DFT results

DFT-r2SCAN run on tetragonal Al2 Au1 La1 Pt1 in P4/nmm, tetragonal, (100) surface, 4.4 Å thick layer finished: mean distance to the nearest neighbour = 2.560 Å, distance between the film's outermost nuclei = 3.045 Å, shortest distance between two atoms = 2.413 Å
DFT-r2SCAN run on orthorhombic C1 Fe2 in Pbcm, orthorhombic finished: lattice constant a = 4.530 Å, lattice constant b = 4.961 Å, lattice constant c = 4.847 Å, density = 7.544 g/cm³, mean distance to the nearest neighbour = 1.946 Å, shortest distance between two atoms = 1.941 Å [lab value: C1 Fe2 (phase not stated): density 7.16 g/cm³ (X-ray density)]
rVV10 run on trigonal Nb1 Se5 Te3 W3 in P3m1, trigonal finished: density of states within about 0.4 eV of the Fermi level = 0.275 states/eV per atom
DFT-PBEsol run on Cu4In3AlO8 in C2/m, neutral O interstitial, 32-atom cell finished: net spin moment of the cell = 2 μB, largest spin moment on one atom = 0.410 μB
DFT (LDA) run on triclinic Al2 As5 Ga6 N3 in P1, triclinic, neutral interstitial As, 32-atom cell, chemical potentials of the pure elements (remark: doubtful: it includes the strain energy of another functional's geometry) finished: formation energy = 2.17 eV
MS-PBEl run on rhombohedral C1 Ge1 Si6 in R3m, rhombohedral, (11-20) surface, 3.7 Å thick layer finished: electron affinity = 4.35 eV
HSEsol run on monoclinic F3 In1 Tl1 in C2/m, monoclinic, (110) surface, 4.2 Å thick layer finished: calculated smallest direct gap = 4.305 eV
DFT-PBEsol run on tetragonal Ag4 Cu3 in I4mm, tetragonal finished: density of states within about 0.4 eV of the Fermi level = 0.281 states/eV per atom
rev-vdW-DF2 run on VOCl in Pmmn, sheet, 2 layers finished: cleavage energy = 0.23 J/m2
DFT-PBEsol run on hexagonal Mo1 N1 in P63/mmc, hexagonal, Au dopant on a Mo site (site 2 of 2), sublattice concentration 1/16 finished: density of states within about 0.4 eV of the Fermi level = 0.442 states/eV per atom
DFT-PBEsol run on EuAgSeF, (101) film, about 11 Å thick, with S for the outermost Se (remark: doubtful) finished: work function = 3.58 eV
DFT-HSE06 run on Mg6MnGa2, (10-10) film, about 14 Å thick (on the ordered crystal's own axes) (remark: not the ground state; doubtful) finished: work function = 3.86 eV
DFT-r2SCAN run on MgYCuP2 in P3m1, (11-20) surface, 8.0 Å film finished: electron affinity = 3.03 eV
DFT-PBEsol run on monoclinic Hf1 Nb1 Ni1 Si2 in C2/m, monoclinic, (010) surface, 5.7 Å thick layer finished: work function = 4.40 eV
DFT-r2SCAN run on tetragonal As2 Ba1 Ni1 V1 in I-4m2, tetragonal, (100) surface, 4.0 Å thick layer finished: electron affinity = 3.92 eV
DFT-HSE06 run on tetragonal As2 Ni4 Sc1 in P42/mnm, tetragonal, neutral vacancy on the Ni sublattice, 28-atom cell, chemical potentials of the pure elements (remark: doubtful: it includes the strain energy of another functional's geometry) finished: formation energy = 0.87 eV
DFT-PBEsol run on rhombohedral Ir1 Ru3 S8 in R-3, rhombohedral finished: density of states within about 0.4 eV of the Fermi level = 0.331 states/eV per atom, shear modulus (Hill average) = 131.9 GPa, Young's modulus (Hill average) = 322.9 GPa, highest zone-centre vibration of the computed cell = 440.6 cm⁻¹, energy of mixing from IrS2 and RuS2 in the Pa-3 structure = -9.334 meV/atom, Poisson's ratio (Hill average) = 0.224
HISS run on orthorhombic Ba1 H4 Mg1 in Cmcm, orthorhombic, (110) surface, 3.9 Å thick layer finished: calculated smallest direct gap = 4.312 eV
DFT-HSE06 run on Sb2SSeTe, sheet finished: ionization potential = 5.36 eV
DFT-PBEsol run on orthorhombic Mo9 Nb2 Ta1 in Immm, orthorhombic finished: volume = 15.8 Å³/atom
DFT-r2SCAN run on Ir5 Mn1, (010)-oriented film, thickness ≈ 11 Å finished: density of states within about 0.2 eV of the Fermi level = 1.089 states/eV per atom, spin polarisation near the Fermi level = 21.51 %, largest spin moment on one atom = 3.364 μB
DFT-r2SCAN run on CrIr2 in Cmcm, (001) surface, 6.4 Å film finished: surface energy = 2.70 J/m2
rev-vdW-DF2 run on BiSbTe3 in R3m, sheet, 2 layers finished: cleavage energy = 0.37 J/m2
DFT-r2SCAN run on SrRuNiO6 in P312, (11-20) surface, 5.0 Å film (remark: doubtful) finished: largest spin moment on one atom = 1.956 μB
r2SCAN+D3(BJ) run on rhombohedral Mo3 V4 in R-3m, rhombohedral, neutral vacancy on the vanadium sublattice (site 2 of 2), 28-atom supercell finished: density of states within about 0.4 eV of the Fermi level = 0.957 states/eV per atom
WC run on monoclinic Ba2 Ca1 O6 Ta1 in C2/m, monoclinic, (010) surface, 5.9 Å thick layer finished: work function = 4.87 eV
DFT-PBEsol run on Al2 Cr1, (001)-oriented film, around 12 angstroms thick, outermost aluminum swapped out for indium finished: work function = 4.33 eV
r2SCAN+SOC run on monoclinic C1 Ge2 Si3 in Cm, monoclinic finished: density of states within about 0.4 eV of the Fermi level = 0.036 states/eV per atom
DFT-r2SCAN run on monoclinic Ir1 O4 Sc1 in P21/c, monoclinic, (001) surface, 3.5 Å thick layer finished: electron affinity = 5.55 eV
DFT (LDA) run on orthorhombic Ag1 Au3 in Cmmm, orthorhombic, Cu dopant on an Ag site, sublattice concentration 1/8 (remark: doubtful: it includes the strain energy of another functional's geometry) finished: substitution energy = 0.27 eV
DFT-PBEsol run on rhombohedral Cu3 Rh3 S8 in R-3m, rhombohedral finished: formation energy = -0.43 eV/atom
r2SCAN+rVV10 run on orthorhombic Au1 Ba3 in Cmcm, orthorhombic finished: density of states within about 0.2 eV of the Fermi level = 1.207 states/eV per atom